ordered W0.5Mo0.5Se2, 2D sheet, uniaxially strained in-plane by +2.25%, normal to a shortest lattice vector, remaining dimensions unchanged by GFN1-xTB (tight binding) => lowest optical phonon frequency at Γ (imaginary shown as negative) 87.24 1/cm
WSi2 (P6_422), fixed CrSi2 cell by PET-OMat-S+D3(BJ) (machine-learned potential) => lowest optical phonon frequency at Γ (imaginary shown as negative) 165.7 1/cm
IrPdNi2Ge4 (Pm) by SevenNet-0 (machine-learned potential) => lowest optical phonon frequency at Γ (imaginary shown as negative) 59.71 1/cm
HgZnSeTe (P3m1), fixed CdZnSeTe cell by PET-MAD-S 1.6 (machine-learned potential) => lowest optical phonon frequency at Γ (imaginary shown as negative) 31.55 1/cm